Calculated properties

Compound & Symmetry & System & Theory & Remark & Result \\
\hline
GeAt2 & P63mc & on the lattice of SnAt2 & r2SCAN+rVV10 & - & average distance from each atom to its closest neighbor 3.145 Å; Ge-site bond length averaged over the 6 nearest neighbours 3.145 Å \\
La & I4/mmm & - & PBEsol & doubtful & average distance from each atom to its closest neighbor 3.622 Å; cell length c 5.083 Å \\
Fe$_{4}$GeP$_{3}$Sr$_{2}$ & Amm2, no. 38 & sheared by +2.25% between the [100] and [010] axes & r2SCAN & - & average distance from each atom to its closest neighbor 2.383 Å; minimum distance from Ge to its nearest neighbors 2.302 Å; longest Ge bond length in the first coordination shell 2.321 Å \\
Ga2B2N3P & R3m & on the lattice of In2B2N3P & r2SCAN+rVV10 & - & average distance from each atom to its closest neighbor 1.745 Å; average distance from the Ga site to its first coordination shell 1.893 Å \\
VCo5Ga6 & Immm & +3% biaxial strain in the (010) plane, other dimensions held & PBEsol & - & average distance from each atom to its closest neighbor 2.506 Å; minimum distance from V to its nearest neighbors 2.592 Å; longest V bond length in the first coordination shell 2.925 Å \\
CaIrIn2 & Cmcm & on the lattice of SrIrIn2 & r2SCAN & - & average distance from each atom to its closest neighbor 2.873 Å; Ca-site bond length averaged over the 13 nearest neighbours 3.452 Å \\
cubic Laves phase EuRh$_{2}$ & - & biaxially strained by -3.6% in the (001) plane, cell otherwise fixed & PBEsol & - & average distance from each atom to its closest neighbor 2.709 Å; minimum distance from Eu to its nearest neighbors 3.010 Å; longest Eu bond length in the first coordination shell 3.173 Å \\
Na$_{2}$O$_{4}$ScTi & P2/m, no. 10 & biaxially strained by +2.4% in the (001) plane, cell otherwise fixed & r2SCAN & - & average distance from each atom to its closest neighbor 2.190 Å; minimum distance from Ti to its nearest neighbors 2.093 Å; longest Ti bond length in the first coordination shell 2.120 Å \\
Al$_{2}$F$_{3}$ & C2/m, no. 12 & constrained to the In$_{2}$F$_{3}$ lattice & r2SCAN & - & average distance from each atom to its closest neighbor 1.883 Å; Al-site bond length averaged over the 5 nearest neighbours 2.394 Å \\
Ba3ScTi2O9 & P-3m1 & on the lattice of Ba3ScMn2O9 & r2SCAN & - & average distance from each atom to its closest neighbor 2.120 Å; Ti-site bond length averaged over the 6 nearest neighbours 1.954 Å \\
MnNi$_{2}$PdPt$_{2}$ & P2/m, no. 10 & constrained to the MnFePt$_{2}$Ni$_{2}$ lattice & PBEsol & - & average distance from each atom to its closest neighbor 2.538 Å; Pd-site bond length averaged over the 12 nearest neighbours 2.610 Å \\
ordered AlTe$_{0.5}$Se$_{0.5}$ & P$\bar{6}$m2, no. 187 & constrained to the Ga$_{2}$TeSe lattice & r2SCAN+D3(BJ) & - & average distance from each atom to its closest neighbor 2.540 Å; Al-site bond length averaged over the 4 nearest neighbours 2.557 Å \\
AuCsHgSe$_{2}$ & Cmme, no. 67 & constrained to the CsAuHgS$_{2}$ lattice & r2SCAN & - & average distance from each atom to its closest neighbor 2.703 Å; average distance from the Se site to its first coordination shell 2.410 Å \\
NbB$_{2}$ (niobium diboride) & P6/mmm, no. 191 & constrained to the WB$_{2}$ lattice & r2SCAN & - & average distance from each atom to its closest neighbor 1.961 Å; Nb-site bond length averaged over the 12 nearest neighbours 2.412 Å \\
LuSe$_{2}$ & Pmmn, no. 59 & +1.5% [100] uniaxial strain & PBEsol & doubtful: the cells may differ in a second way, such as a distortion that only some of them made, so their differences needn't come from the stated change & average distance from each atom to its closest neighbor 2.790 Å; minimum distance from Lu to its nearest neighbors 2.853 Å; longest Lu bond length in the first coordination shell 3.039 Å \\
O$_{6}$Sc$_{2}$Sr$_{3}$ & I4/mmm, no. 139 & sheared by +6.75% between the [100] and [001] axes & r2SCAN & - & average distance from each atom to its closest neighbor 2.134 Å; minimum distance from Sc to its nearest neighbors 1.958 Å; longest Sc bond length in the first coordination shell 2.084 Å \\
hexagonal lanthanum(III) oxide & - & biaxially strained by +2% in the (11$\bar{2}$0) plane, cell otherwise fixed & PBEsol & - & average distance from each atom to its closest neighbor 2.442 Å; minimum distance from O to its nearest neighbors 2.370 Å; longest O bond length in the first coordination shell 2.775 Å \\
Y3AgO & P4/mbm & on the lattice of Y3CuO & r2SCAN & - & average distance from each atom to its closest neighbor 2.495 Å; Ag-site bond length averaged over the 8 nearest neighbours 3.137 Å \\
CaPb3Ge2O8 & C2 & +1% uniaxial strain along [010], other dimensions held & HSE06 & - & average distance from each atom to its closest neighbor 1.934 Å; minimum distance from Ca to its nearest neighbors 2.372 Å; longest Ca bond length in the first coordination shell 2.527 Å \\
ordered Sn$_{0.5}$Si$_{2.5}$N$_{4}$ & Pm, no. 6 & sheared by +4.5% between the [010] and [001] axes & HSE06 & - & average distance from each atom to its closest neighbor 1.744 Å; minimum distance from Sn to its nearest neighbors 1.925 Å; longest Sn bond length in the first coordination shell 1.995 Å \\
CrPt9Au2 & P4/mmm & on the lattice of CrPt9Cu2 & PBEsol & - & average distance from each atom to its closest neighbor 2.682 Å; Au-site bond length averaged over the 12 nearest neighbours 2.745 Å \\
Ag$_{3}$Co$_{4}$Ni & R$\bar{3}$m, no. 166 & constrained to the Co$_{4}$NiCu$_{3}$ lattice & r2SCAN & - & average distance from each atom to its closest neighbor 2.493 Å; Ag-site bond length averaged over the 12 nearest neighbours 2.499 Å \\
ordered NbSn$_{1.5}$Ge$_{0.5}$ & Fdd2, no. 43 & +2.4% [001] uniaxial strain, lateral dimensions fixed & r2SCAN & - & average distance from each atom to its closest neighbor 2.823 Å; minimum distance from Ge to its nearest neighbors 2.744 Å; longest Ge bond length in the first coordination shell 2.898 Å \\
AuTi$_{3}$ & Pm$\bar{3}$n, no. 223 & constrained to the Zr$_{3}$Au lattice & r2SCAN & - & average distance from each atom to its closest neighbor 2.836 Å; Ti-site bond length averaged over the 14 nearest neighbours 3.202 Å \\